Calculated properties

| formula | symmetry | method | a-axis length [angstrom] | lattice parameter c [angstrom] | theoretical density [g/cm^3] | mean nearest-neighbor separation [angstrom] | shortest In–neighbor distance in the first coordination shell [angstrom] | maximum distance from In to its first-shell neighbors [angstrom] |
|---|---|---|---|---|---|---|---|---|
| ordered Sc0.5In0.5N | R-3m | GGA-PBE | 3.286 | 15.77 | 6.346 | 2.288 | 2.348 | 2.348 |